* gas-phase ligand exchange MoO2F2 + Al(N(CH3)2)3 → MoO2(N(CH3)2)F + Al(N(CH3)2)2F: PBE0-D3(BJ)//ωB97X-D3(BJ) (remark: not checked against measurements) enthalpy change from reactants to products at 298 K -90.6 kJ mol⁻¹
* the aqueous cleavage of the Si-O bond of Si(OSiH3)F2-OSiH3 (a cluster model of SiO2) by HF2⁻, 1 further explicit water, etchant at 1 mol/L, associative path: PBE0-D3(BJ)/SMD//B3LYP-D4 (remark: this method missed its lab check; with so few waters the separated reactants lie too high, so the etchant seems too reactive) free energy of the pre-reaction complex with respect to the isolated reactants at 25 °C 26.4 kJ mol⁻¹, first transition-state free energy referenced to the reactants at infinite separation (silicon–fluorine bond formation, 25 °C) 29.3 kJ mol⁻¹, Gibbs energy change from the separated reactants to the first intermediate (adduct) at 25 °C 7.5 kJ mol⁻¹, ΔG(separated reactants → transition state 2) for forming the Si–O bond at 25 °C 35.9 kJ mol⁻¹, second-intermediate free energy referenced to the free reactants (adduct, 25 °C) 37.1 kJ mol⁻¹, free-energy change from the separated reactants to the third transition state at 25 °C (breaking of the Si-O bond and transfer of 2 H) 49.1 kJ mol⁻¹
* amorphous mixed oxide of indium, gallium and zinc in the atomic proportions 10:1:1, In atom (bonded to 5 O; 3.28 Å from the defect) at interstitial H (charge -1; as H on metal; nearest metals In at 1.8 Å, Zn at 2.7 Å, In at 2.9 Å, In at 3.3 Å and Ga at 3.3 Å): r²SCAN (remark: not checked against measurements; a learned potential made the glass; the structure isn't a minimum in HSE06; usually not the lowest form at this charge; without the cell's charged background, about 0.2 eV higher per unit of positive charge; with the core hole its sign may differ) initial-state chemical shift of the In 1s binding energy from its mean in the defect-free film -0.12 eV, In 1s binding energy shift without final-state effects, relative to the same atom in the absence of the defect 0.04 eV
* atomistic model 4 of SiO2 on the (001) surface of silicon, Si atom (bonded to 4 O at 1.53 to 1.69 Å; 1.5 Å from the defect's centre; 8.0 Å into the amorphous SiO2 from the other interface) at an O dangling bond (backed by one Si) (charge -1; 7.5 Å into the amorphous SiO2 from the interface) in a stack: PBEsol ΔSCF on HSE06 geometries (remark: atoms' shifts narrowly missed their lab check; one small model of the interface; the frozen core made Si's shifts 12% too large in test molecules; includes this model's interface dipole) Si 2p binding energy minus its mean over interior atoms of the silicon without the defect 0.78 eV, initial-state (IS) core-level shift ΔEIS of Si 2p, with the mean binding energy inside the defect-free silicon taken as zero -1.62 eV, total minus initial-state Si 2p binding energy shift, both relative to the interior average of the defect-free Si 2.40 eV
* reaction Co(iPr-dad)2* → Co(CH3CH(CH3)NCHCNCH(CH3)CH3)(iPr-dad)* + H* on Si-terminated CoSi2(111) precovered with 4.0 I per nm², 1.49 nm² cell, iPr-dad: 1,4-diisopropyl-1,4-diazabutadiene: r2SCAN+rVV10//rev-vdW-DF2 (remark: the same calculation in rev-vdW-DF2 missed its lab check on clean surfaces' barriers) ETS − EIS, with the adsorbed reactant as initial state 0.69 eV, energy of the activated complex relative to the reactant in the gas phase -0.24 eV, ΔEa,app (covered − clean), with gas-phase reference states 0.35 eV
* wurtzite AlN (space group P63mc), Ni on Al's site, charge 0, spin 3/2, about C3v symmetry, nucleus: Al with 4 N at 1.88 to 1.90 Å, 3.08 Å from the atom with the most spin, mean of 3 alike: r2SCAN on HSE06 geometries (remark: the isotropic part lacks core polarization) ²⁷Al Fermi contact coupling A_iso -0.22 MHz, ²⁷Al anisotropic hyperfine constant b (A∥ = a + 2b) 0.62 MHz
* In adatom on bare TiN(111), Ti-terminated: transition-state theory on rev-vdW-DF2 (remark: the same calculation in r2SCAN+rVV10 missed its lab check on barriers; the search for paths was incomplete; the program warned about an electronic state; only a scale, as the barrier is under 3 kT) hop frequency per pathway in the easiest direction at 100 °C 8.7e+10 s⁻¹, hop frequency per pathway in the easiest direction at 250 °C 2e+11 s⁻¹, hop frequency per pathway in the easiest direction at 400 °C 3.2e+11 s⁻¹
* α-cristobalite SiO2(101) with 4.9 single silanols per nm², band of the O-H stretch of weakly hydrogen-bonded OH bonded to Si (the lower in wavenumber of 2 such; one mode per cell) at the reacting site before the step Al-O-H* + HfCl4 → Al-O-HfCl3* + HCl (earlier: AlMe3 monomer binds at O-H and loses Me as CH4, then H2O replaces the grafted group's Me with OH, releasing CH4 (twice)), 1.6 nm² cell: rev-vdW-DF2 (remark: not checked against measurements) IR intensity per cell with the field normal to the surface 15 km/mol
* Cl diffusion in bulk hcp Ru: RPBE (remark: the same calculation in r2SCAN missed its lab check) relative energy of substitutional Cl, referenced to the most stable Cl state there 0.00 eV, ΔE(Cl_Ru–V_Ru) vs. the lowest-energy Cl configuration there 1.21 eV, energy penalty for Cl as an interstitial or interstitialcy relative to its most stable state there 3.00 eV
* HfO2/SiO2 on Si(001), Hf atom (bonded to 6 O at 1.95 to 2.34 Å; 2.5 Å from the defect's centre; 0.6 Å into the amorphous HfO2 from the SiO2/HfO2 interface nearest the channel's upper face) at an O vacancy (charge +2; 1.6 Å into the amorphous HfO2 from the SiO2/HfO2 interface nearest the channel's upper face) in a stack: PBEsol ΔSCF on HSE06 geometries (remark: atoms' shifts narrowly missed their lab check; one small model of the interface; includes a wider rearrangement of the stack; atoms move off their sites; the defect has rebonded away from its first site; without the defect, a final state kept from drawing electrons into an empty level; a final state kept from drawing electrons into an empty level; the frozen core made Hf's shifts 21% too large in test molecules) Hf 4f binding energy shift with respect to the same atom without the defect -0.22 eV, initial-state Hf 4f binding energy shift relative to the same atom in the defect-free structure -0.30 eV, Hf 4f chemical shift due to final-state effects, relative to the same atom in the defect-free system 0.08 eV
* Ge (space group Fd-3m), Fe_Ge at the perfect screw dislocation, Burgers vector 1/2⟨110⟩, line along ⟨110⟩, core structure: glide set, reconstructed with a double period, one defect per 16.1 Å of line: dielectric-dependent r2SCAN hybrid on r2SCAN geometries (remark: the same calculation in r2SCAN missed its lab check in Si; an electronic state is unsure) defect–dislocation binding energy for q = -1, positive for attraction 0.76 eV
* ZnTe:N (F-43m, [N] = 1.1×10²¹ cm⁻³, 6.25% of the Te sublattice), non-SOC calculation, ordered array of charge-neutral dopants, undoped r2SCAN+rVV10 cell parameters: r²SCAN (remark: not checked against measurements) EF depth below EV (undoped host in the RBA, same hole density p) 0.252 eV, rigid-band density of states at the Fermi level of the undoped host at the same hole concentration 7e+21 per eV per cm³
* substitutional Si at an Al site of the coincidence interface joining Al-terminated θ-phase CuAl2(001) to Ta-terminated WC-structured TaN(0001), 1 solute per 1.08 nm², 3:15 surface unit cell match, twist angle 15°, TaN strain 0.1% and -3.7%: r²SCAN (remark: not checked against measurements; an idealized interface, with no sites tried inside the TaN) E_seg,min (from a substitutional site in bulk CuAl2, negative if bound) -0.49 eV
* CH3CH2OH on PF3/Ir(111) at a precoverage of 2.9 PF3/nm², A = 1.03 nm²: rev-vdW-DF2 sum of net atomic Bader charges over the adsorbate 0.12 e, Δφ on adsorption -0.66 eV, largest harmonic frequency of the adsorbed species 3529 cm⁻¹
* IrO2 (space group P42/mnm), Mn on O's site, rich limits set by the pure elements or spontaneous vacancies, ignoring other compounds: PBEsol on r2SCAN geometries (remark: not checked against measurements) dissolution energy of Mn from bulk Mn (Ir-rich) 3.15 eV, dissolution energy of Mn from bulk Mn (O-rich) 4.47 eV
* WS2 (space group P63/mmc), 2H structure, (0001)[1-100] shear strain applied, other strain components free to relax: rev-vdW-DF2 Cauchy shear stress at 5.7% shear strain 0.58 GPa, Cauchy shear stress at 6.1% shear strain 0.56 GPa, Cauchy shear stress at 6.6% shear strain 0.53 GPa, Cauchy shear stress at 7% shear strain 0.45 GPa
* reaction Ni(iPr-dad)2* → Ni(CH3CH(CH3)NCHCHNC(CH3)CH3)(iPr-dad)* + H* on Ni/Si-terminated NiSi(111) precovered with 3.9 Cl per nm², 1.54 nm² cell, iPr-dad: 1,4-diisopropyl-1,4-diazabutadiene: optB88-vdW//rev-vdW-DF2 (remark: the same calculation in rev-vdW-DF2 missed its lab check on clean surfaces' barriers; the layer rearranges into a higher form than its reference, and a lower one may exist; the search may have missed a lower arrangement of the layer; it binds differently on the clean surface) ΔEa,app (covered − clean), with gas-phase reference states 0.41 eV
* individual B atom on a defect-free, free-standing trigonal prismatic (1H) WS2 monolayer: rev-vdW-DF2 on r2SCAN+rVV10 geometries (remark: r2SCAN+rVV10 missed the one such barrier measured; bonds of the sheet break open; partly strain, at r2SCAN+rVV10's lattice constant) transition-state energy ETS for penetration (isolated-atom reference) -1.63 eV
* 2H-MoSe2 (P63/mmc) with Zr on 4.17% of the Mo sites (6.7×10²⁰ cm⁻³), bulk layered crystal, periodic array of neutral dopants, at the undoped r2SCAN+rVV10 lattice, no spin-orbit coupling: TASK on r2SCAN+rVV10 geometries (remark: not checked against measurements; its carriers are neither clearly free nor bound) E(lowest split CBM level, doped) − E_CBM(undoped) -0.025 eV, unfolding weight of the lowest-energy CBM sublevel 33 %, energy of the second-lowest split conduction-band-edge level in the doped crystal relative to the undoped edge 0.066 eV, spectral weight carried by the second-lowest level arising from the conduction-band-edge splitting 60 %
* 2H-WSe2 (P63/mmc) with 6.25% of the Se atoms replaced by F (2.0×10²¹ cm⁻³), bulk layered crystal, periodic neutral dopants, undoped r2SCAN+rVV10 lattice, site symmetry m, no SOC: r2SCAN on r2SCAN+rVV10 geometries (remark: not checked against measurements; another form is close in energy, and other methods may prefer it) change in energy on doping of the lowest component of the split majority-spin conduction band edge -0.972 eV, percentage spectral weight in the lowest-lying majority-spin level of the split conduction band bottom 7 %, energy shift upon doping of the second-lowest majority-spin level of the split conduction band minimum -0.048 eV, majority-spin spectral weight of the second-lowest split conduction-band-edge level 48 %, doping-induced shift of the third-lowest level into which the conduction band edge splits, majority spin 0.159 eV, majority-spin spectral weight of the third-lowest split conduction-band-edge level 18 %
* aqueous SnF3-OSn(OH)3 + H3PO4 reaction (Sn–O cleavage, SnO2 cluster model), 3 additional explicit waters, etchant concentration 1 mol L⁻¹, via initial coordination of the entering ligand to the metal, not the lowest route located: LC-ωPBE-D3(BJ)/SMD//B3LYP-D4 (remark: this method missed its lab check; rough, as a constrained structure stands in for a saddle; the metal has fewer neighbors than in many solids, so may react far more easily than its film; the metal may hold too few waters; ωB97M-V's barriers on metals are below measured ones; forms with a further bridge, which can be much lower, were left out) ΔG‡ at 25 °C (maximum rise in G from the reactants or any prior minimum) 71.1 kJ mol⁻¹
* Al3Zr (space group I4/mmm), vacancy–O defect pair (V_Al–O_i), vacancy on the 4d Al site of the D0₂₃ structure: RPBE (remark: not checked against measurements) defect formation energy relative to the lowest-energy O site at the Al-rich limit where a native defect becomes spontaneous 2.69 eV, defect formation energy relative to the lowest-energy O site at the Zr-rich limit where a native defect becomes spontaneous 1.11 eV, defect formation energy relative to the lowest-energy O site, with chemical potentials halfway between their extremes 1.52 eV
* aqueous Si(OSiH3)F2-OSiH3 + H3PO4 reaction (Si–O cleavage, SiO2 cluster model), 1 M etchant, 6 more waters treated explicitly, associative channel: B3LYP-D4/C-PCM (remark: this method missed its lab check) ΔG(lower → upper point) at T = 25 °C using the barrier-determining pair from ωB97M-V 59.4 kJ mol⁻¹
* InP, O–O defect pair (OP–OP), charge 0, C2v symmetry, local vibrational mode: the 2nd highest of 5, shared by the defect's O and O: r²SCAN Δω_harm (¹⁶O → ¹⁸O at both defect O atoms) -20.3 cm⁻¹
* Ti/W(110) (single adatom, 1.5% biaxial tensile strain): r2SCAN+rVV10 adatom–W bond length (shortest) at the most stable site 2.56 angstrom, elevation above the unadsorbed surface's outermost atom at the energetically lowest site 1.97 angstrom, net atomic charge from Bader analysis at the most stable site 0.83 e, adatom local spin magnetic moment, magnitude, by Hirshfeld analysis at the energetically most favourable site 1.21 μB
* clean Ni(100) slab, etch step CF4(g) → CF3 (on 3 Ni) + F (on 2 Ni) (CF4 breaking its C-F bond), cell area 0.96 nm²: r2SCAN+rVV10 zero-point correction to the activation barrier from the adsorbed state -0.09 eV, ZPE(TS) − ZPE(separated reactants) -0.08 eV, zero-point energy contribution to the adsorption energy prior to reaction 0.01 eV, zero-point energy correction to the reaction energy, from separated reactants to product -0.08 eV
* ZrO2 (amorphous), reaction Zr-O + H2S → Zr-SH + H-O of one molecule with one Zr-O bond, one bond chosen for a low-lying TS, d(Zr–O) = 2.01 Å, ∠Zr–O–Zr = 99° and 151° from this bond, 6 O on the attacked Zr, 3 Zr on the leaving O: PBE0-D3(BJ) on r2SCAN+rVV10 geometries (remark: the same calculation in r2SCAN+rVV10 missed its lab check on reaction energies; a learned potential made the glass; other bonds change too; the search is unsure in glasses with a metal; the attacked bond doesn't fully break) reaction energy ΔE referenced to the isolated molecule and the bare glass, negative if favorable 0.16 eV
* aqueous Ti(OH)3-OTi(OH)3 + F⁻ reaction (Ti–O cleavage, TiO2 cluster model), 6 extra explicit H2O, [etchant] = 1 M, incoming ligand coordinates to the metal first: ωB97M-V/SMD//B3LYP-D4 (remark: this method missed its lab check; the change with temperature is unreliable; the metal has fewer neighbors than in many solids, so may react far more easily than its film; the metal may hold too few waters; ωB97M-V's barriers on metals are below measured ones; forms with a further bridge, which can be much lower, were left out) ΔG‡ at 80 °C (maximum rise in G from the reactants or any prior minimum) 36.0 kJ mol⁻¹, log10 k (Eyring, per bond, k in s⁻¹, 80 °C, 1 M etchant) 7.5
* gaseous SiF(NMe2)3, name: tris(dimethylamino)fluorosilane: binary-encounter-Bethe (BEB) theory on Hartree-Fock orbitals with an ωB97M-V threshold (remark: this method missed its lab check) total electron-impact ionization cross section at the peak 26.7 Å²
* hydroxylated alpha-Al2O3 (0001) surface with 15.3 bridging OH groups per square nanometre, reaction O-H* + Ir(acac)3 → O-Ir(acac)2* + Hacac (first ligand exchange), surface supercell of 1.37 nm²: rev-vdW-DF2//r2SCAN+rVV10 (remark: not checked against measurements; a bond of the adsorbed molecule has already changed; a structure isn't fully relaxed) reactant adsorption energy (negative if bound) -0.75 eV
* HfF4(-111), top Hf atom (originally bonded to 6 F) carrying 3 OCH3 (the surface has 3 F fewer), cell area 1.78 nm²: r2SCAN+rVV10 Bader net atomic charge (NAC) of Hf 2.75 e, total ligand charge by Bader partitioning -1.80 e, outward movement of the Hf atom 0.02 angstrom, shortest bond distance from the Hf atom to the surface 2.12 angstrom, residual coordination number of the Hf atom to the surface 3
* antipolar Pbca-ZrO2 with 12.5% of the host cations replaced by lanthanum and 3.12% of the oxygen sites left vacant to compensate, in-plane cell vectors of the polar phase's (001) plane scaled by +2% biaxial strain, own orientation of lowest energy, one special quasi-random Zr28La4O62 cell: r2SCAN+rVV10 average Bader charge per La atom 2.16 e, average Bader charge per Zr atom 2.67 e, average Bader charge per O atom -1.35 e